compound & symmetry & system & functional & density of states within about 0.4 eV of the Fermi level [states/eV per atom] \\
\hline
cubic Be$_{4}$NiSi & F-43m & Ge replacing Be, 1 in 16 & RPBE & 0.262 \\